Relaxed structures from a DFT study of an adlayer of MoO2 on Mo(321)

They can include metastable forms and reference structures, such as a clean host or a free molecule. Learned potentials proposed many of the starting structures, and made any amorphous part.

A slab (Mo71O10), relaxed in rev-vdW-DF2 with the first 30 atoms held:
81
Lattice="9.9571 0 0 -1.9914 11.1768 0 0 0 27.5" pbc="T T F"
Mo 0 0 6
Mo 7.966 1.863 6
Mo 5.974 3.726 6
Mo 3.983 5.588 6
Mo 1.991 7.451 6
Mo 0 9.314 6
Mo 2.987 0.532 6.841
Mo 0.996 2.395 6.841
Mo 8.961 4.258 6.841
Mo 6.97 6.121 6.841
Mo 4.978 7.983 6.841
Mo 2.987 9.846 6.841
Mo 5.974 1.065 7.683
Mo 3.983 2.927 7.683
Mo 1.991 4.79 7.683
Mo 0 6.653 7.683
Mo 7.966 8.516 7.683
Mo 5.974 10.379 7.683
Mo 8.961 1.597 8.525
Mo 6.97 3.46 8.525
Mo 4.978 5.322 8.525
Mo 2.987 7.185 8.525
Mo 0.996 9.048 8.525
Mo -0.996 10.911 8.525
Mo 3.983 0.266 9.366
Mo 1.991 2.129 9.366
Mo 0 3.992 9.366
Mo 7.966 5.854 9.366
Mo 5.974 7.717 9.366
Mo 3.983 9.58 9.366
Mo 6.977 0.803 10.207
Mo 4.978 2.668 10.201
Mo 2.977 4.531 10.187
Mo 0.982 6.401 10.173
Mo -1.008 8.262 10.188
Mo 6.977 10.126 10.225
Mo 6.005 5.049 11.039
Mo 3.997 6.904 11.043
Mo 2.013 8.784 11.035
Mo 0.04 1.309 11.066
Mo 8.008 3.182 11.075
Mo 0.012 10.639 11.06
Mo 4.974 0.006 11.907
Mo 3.002 1.877 11.882
Mo 1.023 3.744 11.893
Mo -0.975 5.586 11.899
Mo 6.978 7.444 11.894
Mo 5.012 9.289 11.916
Mo 1.991 6.13 12.73
Mo 0.005 7.973 12.712
Mo 7.96 0.525 12.781
Mo 5.971 2.421 12.752
Mo 3.986 4.255 12.754
Mo 8.018 9.808 12.834
Mo 9.048 2.879 13.519
Mo 1.052 1.105 13.554
Mo 7.041 4.802 13.604
Mo 5.014 6.593 13.572
Mo 2.918 8.54 13.553
Mo 1.018 10.466 13.562
Mo 3.957 10.992 14.339
Mo 4.01 1.698 14.416
Mo 2.026 3.521 14.432
Mo 7.967 7.37 14.358
Mo 5.669 9.015 14.367
Mo -0.096 5.348 14.477
O 7.583 9.422 14.97
Mo 8.901 0.192 15.13
O 8.303 3.962 15.101
O 4.128 7.686 15.108
Mo 0.745 7.997 15.14
Mo 6.875 2.37 15.222
Mo 4.859 4.194 15.203
O 6.125 5.747 15.19
Mo 2.651 6.191 15.159
O 1.994 9.551 15.167
O 5.443 1.067 15.796
O -0.679 6.816 15.833
O 3.443 3.016 15.872
O 1.38 4.845 15.857
O 8.25 1.408 16.352

A slab (Mo72O12), relaxed in rev-vdW-DF2 with the first 30 atoms held:
84
Lattice="9.9571 0 0 -1.9914 11.1768 0 0 0 27.5" pbc="T T F"
Mo 0 0 6
Mo 7.966 1.863 6
Mo 5.974 3.726 6
Mo 3.983 5.588 6
Mo 1.991 7.451 6
Mo 0 9.314 6
Mo 2.987 0.532 6.841
Mo 0.996 2.395 6.841
Mo 8.961 4.258 6.841
Mo 6.97 6.121 6.841
Mo 4.978 7.983 6.841
Mo 2.987 9.846 6.841
Mo 5.974 1.065 7.683
Mo 3.983 2.927 7.683
Mo 1.991 4.79 7.683
Mo 0 6.653 7.683
Mo 7.966 8.516 7.683
Mo 5.974 10.379 7.683
Mo 8.961 1.597 8.525
Mo 6.97 3.46 8.525
Mo 4.978 5.322 8.525
Mo 2.987 7.185 8.525
Mo 0.996 9.048 8.525
Mo -0.996 10.911 8.525
Mo 3.983 0.266 9.366
Mo 1.991 2.129 9.366
Mo 0 3.992 9.366
Mo 7.966 5.854 9.366
Mo 5.974 7.717 9.366
Mo 3.983 9.58 9.366
Mo 6.957 0.81 10.192
Mo 4.966 2.672 10.191
Mo 2.974 4.535 10.192
Mo 0.983 6.398 10.191
Mo -1.009 8.261 10.191
Mo 6.957 10.124 10.191
Mo 0.022 1.327 11.041
Mo 7.987 3.19 11.042
Mo 5.996 5.053 11.042
Mo 4.004 6.916 11.042
Mo 2.013 8.779 11.042
Mo 0.021 10.641 11.042
Mo 4.996 0 11.903
Mo 3.005 1.863 11.902
Mo 1.013 3.725 11.903
Mo -0.978 5.588 11.903
Mo 6.987 7.451 11.903
Mo 4.996 9.314 11.902
Mo 7.961 0.539 12.752
Mo 5.969 2.402 12.752
Mo 3.977 4.264 12.752
Mo 1.986 6.128 12.753
Mo -0.005 7.99 12.752
Mo 7.961 9.853 12.752
Mo 1.058 1.079 13.577
Mo 9.023 2.941 13.577
Mo 7.03 4.804 13.577
Mo 5.038 6.667 13.577
Mo 3.049 8.531 13.576
Mo 1.057 10.393 13.576
Mo 3.949 1.711 14.493
Mo 1.958 3.575 14.493
Mo -0.035 5.437 14.493
Mo 7.931 7.3 14.492
Mo 5.94 9.162 14.493
Mo 3.949 11.025 14.493
O 2.167 0.215 15.15
O 0.175 2.077 15.15
O 8.139 3.94 15.15
O 6.148 5.803 15.149
O 2.166 9.528 15.15
Mo 8.723 0.573 15.196
Mo 6.73 2.436 15.197
Mo 4.738 4.299 15.196
Mo 2.746 6.164 15.198
O 4.157 7.666 15.15
Mo 0.757 8.025 15.196
Mo -1.236 9.888 15.197
O 5.374 1.184 15.91
O 3.382 3.047 15.91
O 1.39 4.91 15.91
O -0.601 6.773 15.909
O 7.365 8.635 15.909
O 5.374 10.498 15.909

A slab (Mo72O12), relaxed in rev-vdW-DF2 with the first 30 atoms held:
84
Lattice="9.9571 0 0 -1.9914 11.1768 0 0 0 27.5" pbc="T T F"
Mo 0 0 6
Mo 7.966 1.863 6
Mo 5.974 3.726 6
Mo 3.983 5.588 6
Mo 1.991 7.451 6
Mo 0 9.314 6
Mo 2.987 0.532 6.841
Mo 0.996 2.395 6.841
Mo 8.961 4.258 6.841
Mo 6.97 6.121 6.841
Mo 4.978 7.983 6.841
Mo 2.987 9.846 6.841
Mo 5.974 1.065 7.683
Mo 3.983 2.927 7.683
Mo 1.991 4.79 7.683
Mo 0 6.653 7.683
Mo 7.966 8.516 7.683
Mo 5.974 10.379 7.683
Mo 8.961 1.597 8.525
Mo 6.97 3.46 8.525
Mo 4.978 5.322 8.525
Mo 2.987 7.185 8.525
Mo 0.996 9.048 8.525
Mo -0.996 10.911 8.525
Mo 3.983 0.266 9.366
Mo 1.991 2.129 9.366
Mo 0 3.992 9.366
Mo 7.966 5.854 9.366
Mo 5.974 7.717 9.366
Mo 3.983 9.58 9.366
Mo 6.964 0.812 10.198
Mo 4.968 2.671 10.188
Mo 2.971 4.536 10.188
Mo 0.981 6.4 10.193
Mo -1.007 8.261 10.193
Mo 6.965 10.12 10.207
Mo 7.998 3.19 11.04
Mo 6 5.053 11.039
Mo 4.002 6.913 11.037
Mo 2.001 8.78 11.044
Mo 0.02 10.636 11.049
Mo 0.032 1.324 11.066
Mo 3 1.869 11.892
Mo 1.021 3.728 11.901
Mo -0.977 5.596 11.906
Mo 6.983 7.458 11.91
Mo 4.979 9.318 11.888
Mo 2.989 11.175 11.9
Mo 5.981 2.407 12.746
Mo 3.983 4.27 12.733
Mo 1.981 6.128 12.748
Mo 7.947 0.538 12.758
Mo -0.002 7.999 12.751
Mo 7.933 9.849 12.777
Mo 1.059 1.007 13.561
Mo 9.03 2.925 13.574
Mo 7.05 4.802 13.568
Mo 5.02 6.665 13.562
Mo 3.017 8.528 13.558
Mo 1.013 10.446 13.599
Mo 4.003 1.736 14.423
Mo 1.932 3.494 14.482
Mo -0.026 5.43 14.481
Mo 7.956 7.326 14.474
Mo 5.867 9.14 14.466
Mo 3.921 11.01 14.483
O 0.254 2.076 15.135
O 8.176 3.953 15.14
O 6.127 5.781 15.13
O 4.145 7.677 15.131
O 2.234 9.616 15.114
Mo 8.82 0.509 15.192
Mo 6.768 2.442 15.174
Mo 4.734 4.288 15.167
Mo 2.738 6.157 15.193
Mo 0.802 8.069 15.25
Mo -1.327 9.785 15.425
O 5.387 1.203 15.873
O 3.393 3.021 15.876
O 1.402 4.884 15.887
O -0.582 6.752 15.883
O 7.186 8.544 15.906
O 5.385 10.508 15.88
O 0.011 9.368 16.6

A slab (Mo72O12), relaxed in rev-vdW-DF2 with the first 30 atoms held:
84
Lattice="9.9571 0 0 -1.9914 11.1768 0 0 0 27.5" pbc="T T F"
Mo 0 0 6
Mo 7.966 1.863 6
Mo 5.974 3.726 6
Mo 3.983 5.588 6
Mo 1.991 7.451 6
Mo 0 9.314 6
Mo 2.987 0.532 6.841
Mo 0.996 2.395 6.841
Mo 8.961 4.258 6.841
Mo 6.97 6.121 6.841
Mo 4.978 7.983 6.841
Mo 2.987 9.846 6.841
Mo 5.974 1.065 7.683
Mo 3.983 2.927 7.683
Mo 1.991 4.79 7.683
Mo 0 6.653 7.683
Mo 7.966 8.516 7.683
Mo 5.974 10.379 7.683
Mo 8.961 1.597 8.525
Mo 6.97 3.46 8.525
Mo 4.978 5.322 8.525
Mo 2.987 7.185 8.525
Mo 0.996 9.048 8.525
Mo -0.996 10.911 8.525
Mo 3.983 0.266 9.366
Mo 1.991 2.129 9.366
Mo 0 3.992 9.366
Mo 7.966 5.854 9.366
Mo 5.974 7.717 9.366
Mo 3.983 9.58 9.366
Mo 6.967 0.804 10.207
Mo 4.968 2.672 10.187
Mo 2.976 4.537 10.186
Mo 0.98 6.401 10.19
Mo -1.006 8.255 10.187
Mo 6.965 10.123 10.191
Mo 7.991 3.193 11.036
Mo 5.988 5.053 11.048
Mo 4.003 6.926 11.04
Mo 0.039 10.636 11.04
Mo 0.03 1.322 11.062
Mo 2.005 8.784 11.065
Mo 3.003 1.871 11.893
Mo 1.019 3.723 11.897
Mo -0.983 5.588 11.896
Mo 6.982 7.447 11.896
Mo 4.974 9.314 11.908
Mo 3.004 11.175 11.899
Mo 3.982 4.287 12.739
Mo 1.982 6.116 12.727
Mo 7.957 9.83 12.717
Mo 7.954 0.549 12.761
Mo 5.975 2.399 12.755
Mo -0.008 7.999 12.772
Mo 1.027 0.988 13.537
Mo 9.001 2.941 13.557
Mo 7.028 4.788 13.576
Mo 5 6.692 13.589
Mo 3.016 8.53 13.608
Mo 1.037 10.477 13.612
Mo 4.039 1.717 14.429
Mo 6.052 9.244 14.429
Mo 1.92 3.47 14.475
Mo -0.03 5.431 14.474
Mo 7.877 7.202 14.461
Mo 3.964 10.995 14.489
O 0.294 2.152 15.069
O 6.13 5.808 15.14
Mo 6.828 2.415 15.227
O 8.181 3.965 15.151
Mo 4.711 4.305 15.167
Mo 2.713 6.076 15.157
O 4.017 7.576 15.184
Mo 0.662 8.082 15.225
O 2.12 9.547 15.175
Mo 8.752 0.645 15.33
Mo -1.266 9.853 15.321
O 5.424 1.193 15.89
O 3.397 2.998 15.863
O 1.358 4.833 15.889
O -0.639 6.742 15.892
O 7.301 8.508 15.857
O 5.398 10.498 15.893
O -1.811 11.08 16.585

A slab (Mo73O14), relaxed in rev-vdW-DF2 with the first 30 atoms held:
87
Lattice="9.9571 0 0 -1.9914 11.1768 0 0 0 27.5" pbc="T T F"
Mo 0 0 6
Mo 7.966 1.863 6
Mo 5.974 3.726 6
Mo 3.983 5.588 6
Mo 1.991 7.451 6
Mo 0 9.314 6
Mo 2.987 0.532 6.841
Mo 0.996 2.395 6.841
Mo 8.961 4.258 6.841
Mo 6.97 6.121 6.841
Mo 4.978 7.983 6.841
Mo 2.987 9.846 6.841
Mo 5.974 1.065 7.683
Mo 3.983 2.927 7.683
Mo 1.991 4.79 7.683
Mo 0 6.653 7.683
Mo 7.966 8.516 7.683
Mo 5.974 10.379 7.683
Mo 8.961 1.597 8.525
Mo 6.97 3.46 8.525
Mo 4.978 5.322 8.525
Mo 2.987 7.185 8.525
Mo 0.996 9.048 8.525
Mo -0.996 10.911 8.525
Mo 3.983 0.266 9.366
Mo 1.991 2.129 9.366
Mo 0 3.992 9.366
Mo 7.966 5.854 9.366
Mo 5.974 7.717 9.366
Mo 3.983 9.58 9.366
Mo 6.963 0.807 10.192
Mo 4.974 2.669 10.197
Mo 2.979 4.537 10.191
Mo 0.984 6.394 10.193
Mo -1.008 8.258 10.193
Mo 6.958 10.122 10.186
Mo 0.024 1.329 11.046
Mo 7.978 3.188 11.05
Mo 5.995 5.058 11.045
Mo 4.004 6.918 11.047
Mo 2.024 8.775 11.044
Mo 0.025 10.638 11.037
Mo 5 -0.001 11.9
Mo 3.011 1.862 11.892
Mo 1.001 3.729 11.895
Mo -0.982 5.58 11.91
Mo 6.983 7.449 11.899
Mo 5.001 9.305 11.903
Mo 7.972 0.531 12.736
Mo 3.978 4.258 12.742
Mo -0.005 7.992 12.734
Mo 7.967 9.858 12.747
Mo 5.969 2.397 12.77
Mo 1.991 6.132 12.756
Mo 1.07 1.089 13.556
Mo 8.951 2.907 13.601
Mo 6.989 4.815 13.574
Mo 5.031 6.655 13.606
Mo 3.058 8.523 13.587
Mo 1.068 10.373 13.564
Mo 2.018 3.583 14.44
Mo 3.915 1.651 14.494
Mo -0.003 5.462 14.483
Mo 7.959 7.305 14.469
Mo 5.988 9.174 14.461
Mo 4.007 11.034 14.465
O 2.21 0.243 15.117
O 0.341 2.144 15.186
O 7.996 3.933 15.223
Mo 4.752 4.221 15.216
O 6.095 5.764 15.175
Mo 2.692 6.127 15.235
O 4.059 7.571 15.185
Mo 0.763 8.022 15.196
O 2.149 9.499 15.159
Mo -1.231 9.929 15.203
Mo 8.788 0.594 15.262
Mo 6.594 2.418 15.341
O 5.29 1.075 15.934
O 3.349 2.983 15.911
O -0.598 6.782 15.901
O 7.394 8.644 15.887
O 5.416 10.485 15.881
O 1.293 4.761 15.993
Mo -0.456 3.616 16.521
O 8.206 1.987 16.641
O -0.789 4.462 17.93

A slab (Mo73O14), relaxed in rev-vdW-DF2 with the first 30 atoms held:
87
Lattice="9.9571 0 0 -1.9914 11.1768 0 0 0 27.5" pbc="T T F"
Mo 0 0 6
Mo 7.966 1.863 6
Mo 5.974 3.726 6
Mo 3.983 5.588 6
Mo 1.991 7.451 6
Mo 0 9.314 6
Mo 2.987 0.532 6.841
Mo 0.996 2.395 6.841
Mo 8.961 4.258 6.841
Mo 6.97 6.121 6.841
Mo 4.978 7.983 6.841
Mo 2.987 9.846 6.841
Mo 5.974 1.065 7.683
Mo 3.983 2.927 7.683
Mo 1.991 4.79 7.683
Mo 0 6.653 7.683
Mo 7.966 8.516 7.683
Mo 5.974 10.379 7.683
Mo 8.961 1.597 8.525
Mo 6.97 3.46 8.525
Mo 4.978 5.322 8.525
Mo 2.987 7.185 8.525
Mo 0.996 9.048 8.525
Mo -0.996 10.911 8.525
Mo 3.983 0.266 9.366
Mo 1.991 2.129 9.366
Mo 0 3.992 9.366
Mo 7.966 5.854 9.366
Mo 5.974 7.717 9.366
Mo 3.983 9.58 9.366
Mo 6.964 0.802 10.196
Mo 4.971 2.671 10.188
Mo 2.969 4.532 10.189
Mo 0.979 6.395 10.185
Mo -1.004 8.264 10.195
Mo 6.964 10.117 10.21
Mo 0.019 1.333 11.038
Mo 6.002 5.056 11.034
Mo 4.006 6.908 11.042
Mo 2.021 8.77 11.035
Mo 0.019 10.643 11.039
Mo 7.98 3.195 11.052
Mo 3.011 1.856 11.892
Mo 1.002 3.735 11.903
Mo -0.979 5.599 11.921
Mo 6.975 7.447 11.911
Mo 5.008 9.304 11.919
Mo 3.015 11.172 11.9
Mo 5.98 2.407 12.747
Mo 3.972 4.241 12.724
Mo 0.016 7.992 12.717
Mo 7.967 0.538 12.77
Mo 1.971 6.119 12.763
Mo 7.963 9.879 12.791
Mo 1.057 1.105 13.546
Mo 3.049 8.518 13.549
Mo 9.013 2.93 13.588
Mo 6.999 4.802 13.607
Mo 5.015 6.625 13.581
Mo 1.057 10.355 13.553
Mo 8.071 7.42 14.41
Mo 3.937 1.687 14.478
Mo 1.905 3.591 14.498
Mo 5.99 9.114 14.512
Mo 3.979 10.994 14.487
Mo -0.142 5.406 14.553
O 2.327 0.37 15.085
O 0.206 2.098 15.14
O 4.09 7.608 15.137
O 2.233 9.557 15.109
Mo 8.819 0.482 15.24
Mo 6.723 2.416 15.173
O 8.149 3.959 15.162
Mo 4.642 4.207 15.155
O 5.966 5.642 15.178
Mo 2.643 6.176 15.219
Mo 0.819 8.038 15.256
Mo -1.106 10.12 15.368
O 5.386 1.155 15.887
O 3.288 2.973 15.907
O 1.306 4.891 15.939
O 5.398 10.464 15.914
O -0.661 6.752 16.046
O 6.853 8.021 16.041
O 0.052 9.197 16.799
Mo 8.346 8.26 17.193
O 7.796 8.845 18.683

A slab (Mo73O14, net moment 0.5 μB), relaxed in rev-vdW-DF2 with the first 30 atoms held:
87
Lattice="9.9571 0 0 -1.9914 11.1768 0 0 0 27.5" pbc="T T F"
Mo 0 0 6
Mo 7.966 1.863 6
Mo 5.974 3.726 6
Mo 3.983 5.588 6
Mo 1.991 7.451 6
Mo 0 9.314 6
Mo 2.987 0.532 6.841
Mo 0.996 2.395 6.841
Mo 8.961 4.258 6.841
Mo 6.97 6.121 6.841
Mo 4.978 7.983 6.841
Mo 2.987 9.846 6.841
Mo 5.974 1.065 7.683
Mo 3.983 2.927 7.683
Mo 1.991 4.79 7.683
Mo 0 6.653 7.683
Mo 7.966 8.516 7.683
Mo 5.974 10.379 7.683
Mo 8.961 1.597 8.525
Mo 6.97 3.46 8.525
Mo 4.978 5.322 8.525
Mo 2.987 7.185 8.525
Mo 0.996 9.048 8.525
Mo -0.996 10.911 8.525
Mo 3.983 0.266 9.366
Mo 1.991 2.129 9.366
Mo 0 3.992 9.366
Mo 7.966 5.854 9.366
Mo 5.974 7.717 9.366
Mo 3.983 9.58 9.366
Mo 6.96 0.807 10.194
Mo 4.966 2.671 10.191
Mo 2.972 4.531 10.191
Mo 0.984 6.393 10.185
Mo -1.002 8.265 10.193
Mo 6.963 10.122 10.204
Mo 0.017 1.331 11.04
Mo 7.976 3.196 11.049
Mo 5.999 5.059 11.04
Mo 4.009 6.909 11.043
Mo 2.027 8.772 11.035
Mo 0.023 10.642 11.042
Mo 3.001 1.851 11.903
Mo 1.004 3.727 11.904
Mo -0.98 5.59 11.91
Mo 6.981 7.447 11.905
Mo 5.01 9.315 11.904
Mo 3.007 11.176 11.907
Mo 3.974 4.252 12.735
Mo 0.022 7.981 12.712
Mo 7.966 0.553 12.761
Mo 5.965 2.412 12.751
Mo 1.98 6.111 12.756
Mo 7.971 9.879 12.791
Mo 1.039 1.083 13.566
Mo 9.01 2.947 13.578
Mo 7.006 4.814 13.61
Mo 5.037 6.646 13.597
Mo 3.07 8.515 13.551
Mo 1.024 10.339 13.579
Mo 8.108 7.426 14.375
Mo 3.915 1.689 14.485
Mo 1.915 3.58 14.499
Mo -0.117 5.411 14.546
Mo 5.977 9.179 14.452
Mo 3.953 10.995 14.487
O 2.241 0.314 15.108
O 0.202 2.113 15.14
O 2.266 9.575 15.099
Mo 8.769 0.561 15.223
Mo 6.722 2.422 15.179
O 8.149 3.964 15.161
Mo 4.665 4.227 15.174
O 5.999 5.682 15.199
Mo 2.666 6.166 15.213
O 4.094 7.596 15.163
Mo 0.855 8.035 15.255
Mo -1.176 10.023 15.442
O 5.372 1.163 15.89
O 3.307 2.987 15.915
O 1.323 4.888 15.937
O 7.211 8.462 15.937
O 5.398 10.484 15.889
O -0.648 6.745 16.032
O 0.174 9.202 16.784
Mo -1.397 8.199 17.367
O 8.079 8.468 18.956

A slab (Mo73O14), relaxed in rev-vdW-DF2 with the first 30 atoms held:
87
Lattice="9.9571 0 0 -1.9914 11.1768 0 0 0 27.5" pbc="T T F"
Mo 0 0 6
Mo 7.966 1.863 6
Mo 5.974 3.726 6
Mo 3.983 5.588 6
Mo 1.991 7.451 6
Mo 0 9.314 6
Mo 2.987 0.532 6.841
Mo 0.996 2.395 6.841
Mo 8.961 4.258 6.841
Mo 6.97 6.121 6.841
Mo 4.978 7.983 6.841
Mo 2.987 9.846 6.841
Mo 5.974 1.065 7.683
Mo 3.983 2.927 7.683
Mo 1.991 4.79 7.683
Mo 0 6.653 7.683
Mo 7.966 8.516 7.683
Mo 5.974 10.379 7.683
Mo 8.961 1.597 8.525
Mo 6.97 3.46 8.525
Mo 4.978 5.322 8.525
Mo 2.987 7.185 8.525
Mo 0.996 9.048 8.525
Mo -0.996 10.911 8.525
Mo 3.983 0.266 9.366
Mo 1.991 2.129 9.366
Mo 0 3.992 9.366
Mo 7.966 5.854 9.366
Mo 5.974 7.717 9.366
Mo 3.983 9.58 9.366
Mo 6.964 0.802 10.195
Mo 4.971 2.671 10.188
Mo 2.969 4.532 10.189
Mo 0.979 6.395 10.185
Mo -1.004 8.264 10.195
Mo 6.964 10.117 10.21
Mo 0.019 1.333 11.038
Mo 6.002 5.056 11.034
Mo 4.005 6.908 11.042
Mo 2.021 8.77 11.035
Mo 0.018 10.644 11.039
Mo 7.98 3.196 11.052
Mo 3.011 1.856 11.891
Mo 1.002 3.735 11.903
Mo -0.979 5.599 11.92
Mo 6.975 7.447 11.911
Mo 5.008 9.304 11.918
Mo 3.015 11.173 11.9
Mo 5.98 2.407 12.747
Mo 3.972 4.241 12.724
Mo 0.017 7.992 12.716
Mo 7.967 0.539 12.77
Mo 1.971 6.119 12.763
Mo 7.963 9.879 12.791
Mo 1.056 1.106 13.546
Mo 3.049 8.519 13.549
Mo 9.011 2.931 13.588
Mo 6.998 4.803 13.607
Mo 5.015 6.626 13.581
Mo 1.056 10.355 13.554
Mo 8.07 7.421 14.409
Mo 3.935 1.689 14.478
Mo 1.903 3.592 14.498
Mo 5.987 9.115 14.51
Mo 3.978 10.995 14.487
Mo -0.143 5.408 14.553
O 2.325 0.37 15.085
O 0.207 2.1 15.139
O 4.091 7.61 15.137
O 2.234 9.559 15.109
Mo 8.819 0.483 15.24
Mo 6.723 2.416 15.173
O 8.148 3.96 15.162
Mo 4.64 4.208 15.155
O 5.965 5.642 15.179
Mo 2.642 6.179 15.22
Mo 0.819 8.04 15.255
Mo -1.106 10.121 15.368
O 5.384 1.155 15.887
O 3.287 2.974 15.907
O 1.305 4.894 15.938
O 5.398 10.465 15.913
O -0.662 6.754 16.045
O 6.855 8.026 16.038
O 0.051 9.196 16.8
Mo 8.344 8.262 17.194
O 7.786 8.845 18.682

A slab (Mo75O18), relaxed in rev-vdW-DF2 with the first 30 atoms held:
93
Lattice="9.9571 0 0 -1.9914 11.1768 0 0 0 27.5" pbc="T T F"
Mo 0 0 6
Mo 7.966 1.863 6
Mo 5.974 3.726 6
Mo 3.983 5.588 6
Mo 1.991 7.451 6
Mo 0 9.314 6
Mo 2.987 0.532 6.841
Mo 0.996 2.395 6.841
Mo 8.961 4.258 6.841
Mo 6.97 6.121 6.841
Mo 4.978 7.983 6.841
Mo 2.987 9.846 6.841
Mo 5.974 1.065 7.683
Mo 3.983 2.927 7.683
Mo 1.991 4.79 7.683
Mo 0 6.653 7.683
Mo 7.966 8.516 7.683
Mo 5.974 10.379 7.683
Mo 8.961 1.597 8.525
Mo 6.97 3.46 8.525
Mo 4.978 5.322 8.525
Mo 2.987 7.185 8.525
Mo 0.996 9.048 8.525
Mo -0.996 10.911 8.525
Mo 3.983 0.266 9.366
Mo 1.991 2.129 9.366
Mo 0 3.992 9.366
Mo 7.966 5.854 9.366
Mo 5.974 7.717 9.366
Mo 3.983 9.58 9.366
Mo 6.974 0.811 10.191
Mo 4.974 2.673 10.2
Mo 2.979 4.532 10.189
Mo 0.988 6.393 10.189
Mo -1 8.25 10.202
Mo 6.968 10.12 10.196
Mo 7.978 3.195 11.048
Mo 4.025 6.893 11.049
Mo 2.025 8.778 11.031
Mo 0.024 10.635 11.038
Mo 0.019 1.337 11.063
Mo 5.987 5.074 11.076
Mo 4.991 0.011 11.882
Mo 2.997 1.866 11.884
Mo 1.002 3.728 11.9
Mo 8.96 5.571 11.915
Mo 6.979 7.449 11.916
Mo 5.011 9.319 11.893
Mo 7.973 0.534 12.74
Mo 1.98 6.135 12.72
Mo -0.008 7.985 12.719
Mo 7.999 9.866 12.74
Mo 5.973 2.413 12.751
Mo 3.969 4.265 12.757
Mo 3.027 8.467 13.467
Mo 0.999 10.344 13.544
Mo 1.044 1.048 13.571
Mo 8.925 2.896 13.619
Mo 6.982 4.814 13.612
Mo 5.011 6.738 13.711
Mo 3.935 1.719 14.417
Mo 1.924 3.51 14.432
Mo 6.029 9.132 14.439
Mo 4.026 11.03 14.407
Mo 0.06 5.46 14.463
Mo 8.043 7.329 14.462
O 2.372 9.623 15.053
O 2.4 0.288 15.219
O 0.216 2.061 15.194
O 7.868 3.801 15.215
Mo 4.689 4.226 15.244
O 6.061 5.701 15.217
Mo 2.785 6.069 15.189
Mo 8.747 0.516 15.308
Mo 0.87 8.025 15.297
Mo 6.529 2.306 15.369
Mo -1.213 9.928 15.36
O 3.295 2.958 15.894
O -0.526 6.784 15.889
O 7.42 8.605 15.902
O 5.111 0.881 15.996
O 1.123 4.575 16.029
O 5.277 10.253 15.96
Mo 4.059 8.471 16.478
Mo -0.613 3.623 16.554
O 2.375 7.365 16.608
O 8.129 1.89 16.682
O 0.304 9.451 16.723
Mo 1.669 10.857 16.944
O 5.105 7.664 17.491
O 3.014 9.777 17.564
O 8.878 4.503 17.897
O 3.12 0.62 18.22

A slab (Mo75O18), relaxed in rev-vdW-DF2 with the first 30 atoms held:
93
Lattice="9.9571 0 0 -1.9914 11.1768 0 0 0 27.5" pbc="T T F"
Mo 0 0 6
Mo 7.966 1.863 6
Mo 5.974 3.726 6
Mo 3.983 5.588 6
Mo 1.991 7.451 6
Mo 0 9.314 6
Mo 2.987 0.532 6.841
Mo 0.996 2.395 6.841
Mo 8.961 4.258 6.841
Mo 6.97 6.121 6.841
Mo 4.978 7.983 6.841
Mo 2.987 9.846 6.841
Mo 5.974 1.065 7.683
Mo 3.983 2.927 7.683
Mo 1.991 4.79 7.683
Mo 0 6.653 7.683
Mo 7.966 8.516 7.683
Mo 5.974 10.379 7.683
Mo 8.961 1.597 8.525
Mo 6.97 3.46 8.525
Mo 4.978 5.322 8.525
Mo 2.987 7.185 8.525
Mo 0.996 9.048 8.525
Mo -0.996 10.911 8.525
Mo 3.983 0.266 9.366
Mo 1.991 2.129 9.366
Mo 0 3.992 9.366
Mo 7.966 5.854 9.366
Mo 5.974 7.717 9.366
Mo 3.983 9.58 9.366
Mo 6.968 0.809 10.196
Mo 4.978 2.68 10.211
Mo 2.986 4.538 10.206
Mo 0.994 6.39 10.21
Mo -1.001 8.246 10.206
Mo 6.964 10.112 10.184
Mo 0.024 1.331 11.022
Mo 7.98 3.195 11.035
Mo 2.024 8.785 11.038
Mo 0.027 10.636 11.037
Mo 5.983 5.069 11.089
Mo 4.014 6.912 11.059
Mo 4.992 0.016 11.887
Mo 3.015 1.881 11.893
Mo 0.996 3.723 11.901
Mo 8.96 5.583 11.902
Mo 6.967 7.44 11.918
Mo 4.999 9.309 11.901
Mo 7.981 0.528 12.704
Mo 1.97 6.162 12.747
Mo -0.022 7.998 12.736
Mo 7.994 9.864 12.715
Mo 5.981 2.418 12.781
Mo 3.964 4.293 12.788
Mo 1.032 1.031 13.521
Mo 2.985 8.496 13.489
Mo 8.919 2.87 13.559
Mo 7.002 4.768 13.604
Mo 1.055 10.383 13.559
Mo 4.974 6.7 13.761
Mo 2.033 3.594 14.383
Mo 0.012 5.471 14.416
Mo 6.006 9.118 14.429
Mo 4.051 11.104 14.417
Mo 3.951 1.674 14.463
Mo 8.002 7.304 14.461
O 0.173 2.053 15.099
O 2.248 0.285 15.161
O 8.262 3.99 15.178
O 6.117 5.715 15.187
O 2.359 9.602 15.154
Mo -1.159 9.857 15.238
Mo 8.692 0.526 15.326
Mo 0.839 8.002 15.305
Mo 6.705 2.415 15.412
Mo 4.74 4.243 15.371
Mo 2.773 6.069 15.393
O 5.323 1.106 15.911
O -0.563 6.747 15.887
O 7.426 8.591 15.883
O 5.207 10.238 15.945
O 2.996 2.681 15.991
O 1.059 4.545 15.959
Mo 3.987 8.498 16.288
O 3.903 5.232 16.739
O 2.266 7.512 16.69
O -1.761 11.157 16.699
O 8.168 1.934 16.756
Mo 1.57 1.467 16.971
Mo -0.228 3.256 16.981
O 4.919 7.906 17.547
O 2.071 1.407 18.561
O -0.193 3.726 18.583
